CCSD(T)//ωB97X-D3(BJ) predicts that the gas-phase dissociative ionization e⁻ + Re(NH2) → Re⁺ + NH2 + 2 e⁻ (remark: not checked against measurements) has a thermodynamic threshold energy at 0 K of 10.21 eV.
r²SCAN on r²SCAN+rVV10 geometries predicts that a Cl atom (bonded to Ga of the surface) of reacted Si2Cl6 (split into Cl5Si2 (on O) and Cl (on Ga)) on non-crystalline InGaZnO4 carrying 6.9 OH per nm² of surface (θ = 0.86 nm⁻²) (remark: one small patch, and a learned potential made the glass; the surface is metastable, as it has a lower form; other products may be lower) has a Bader charge on Cl in the ground state of -0.63 e, a Bader charge of Cl with the core hole (hole charge included) of 0.08 e and an adsorbate's uptake of Bader electrons in response to core ionisation (overstates the charge transfer) of 0.24.
RPBE gives H at the coincidence boundary between Rh (111) and Ti (0001) (solute coverage 1 atom per 1.00 nm², 16:13 coincidence cell, 13.9° rotation, Ti strained 1.6% and 1.6%) (remark: the same calculation in r2SCAN missed its lab check; an idealized interface, with no sites tried inside the Ti; the conductor would break within itself first) a Rice-Wang change in work of separation per solute atom, solute on the Ti fracture surface (negative if embrittling) of -0.46 eV.
r2SCAN gives N on C's site at the Si core of the basal 30° Shockley partial in SiC in P63mc (4H polytype, Burgers vector 1/3⟨1-100⟩, line along ⟨11-20⟩, glide plane (0001), core structure: glide set, with its core atoms paired along the line, one defect per 12.3 Å of line) (remark: this method missed its lab check in Si) a dislocation binding energy of the defect with charge +1, positive if attractive of 0.25 eV.
RPBE predicts that the H–vacancy complex (H_i–V_N) in h-boron nitride (at the measured lattice, charge -1, C1 but nearly Cs symmetry, local vibrational mode: the only one, mainly a stretch of B-H) has a harmonic vibrational frequency of 2721 1/cm.
transition-state theory on optB88-vdW//r²SCAN+rVV10 (no better than guessing on published processes) predicts that the initial uptake of (2,4-dimethylpentadienyl)(ethylcyclopentadienyl)ruthenium after the inhibitor butanethiol (100 Pa; a full layer wherever it stays) on bare TiN(100) vs. a-SiO2, σ(OH) = 4.1 nm⁻² (precursor partial pressure 10 Pa) (remark: r2SCAN+rVV10 missed its lab check on sticking probabilities; first steps on ideal surfaces, not a film's selectivity; one patch of a glass that a learned potential made; the slab has a lower form; this approach missed its lab check on selectivity; uptake on SiO2 is rough; uptake on TiN(100) is rough) has a base-10 logarithm of the TiN(100)-to-SiO2 uptake rate ratio at 250 °C of -69.8 and a base-10 logarithm of the TiN(100)-to-SiO2 uptake rate ratio at 350 °C of -59.6.
LAK on r²SCAN geometries gives an O atom (bonded to 3 In and 1 Zn; 3.27 Å from the defect) at an O vacancy holding one H (charge +1; as H on metal; the missing O was bonded to 4 In and 1 Zn; nearest metals Zn at 1.9 Å, In at 2.4 Å, In at 2.6 Å, In at 2.8 Å and In at 2.8 Å) in amorphous indium zinc oxide with an atomic In:Zn ratio of 5:1 (remark: such values missed their lab check; a learned potential made the glass) a ¹⁷O C_Q of -1.55 MHz.
PBEsol on r²SCAN geometries predicts that an extra Cu atom in methyl-doped organosilicate glass (SiCOH) at one CH3 to three Si (charge state q = +2, electron chemical potential at midgap, average over the cells' most stable sites) (remark: not checked against measurements; the glass is a bond-switching model) has a solution energy with bulk copper as the reference state of 5.61 eV and a dissolution energy with respect to a free Cu atom of 1.54 eV.